Calculated properties

optB88-vdW//r²SCAN+rVV10 run on Co (0001), bare, bis(tert-butylimido)bis(dimethylamido)molybdenum adsorbed, 1.47 nm² periodic slab model (remark: not checked against measurements) finished: molecular adsorption energy (negative if bound) = -2.33 eV
r²SCAN+rVV10 run on a-HfO2 (6.7 OH/nm²), tetrakis(dimethylamido)hafnium adsorbed on a full inhibitor layer of 1-octanethiol (bound by OctSH + OH* → C8H17S* + H2O; 4.2 per nm²), less one molecule per cell,, 1.19 nm² periodic slab model (remark: not checked against measurements; one patch of a glass that a learned potential made) finished: molecular adsorption energy (negative if bound) = -0.73 eV